Computed values

TM gives Au substituting for Pt (site 2 of 2) in Pt3CuAl8 (C2/m) (1 in 9) (remark: doubtful: it includes the strain energy of another functional's geometry) an energy of substitution of 1.25 eV.
DFT (r2SCAN) gives a Mg dopant on a Sc site (Mg_{Sc}) (site 2 of 3) in tetragonal Sc5PtAu4 (P4/mmm) (1 out of 20) an energy of substitution of 0.37 eV.